Computed values

InSCl (R3m, no. 160)
functional: r²SCAN
m*$_{DOS}$,h: 4.93 m_0
splitting between the top two valence bands at the VBM: 0.00 eV
smallest separation ΔE$_{min}$ to the next band for near-edge hole states: 0.00 eV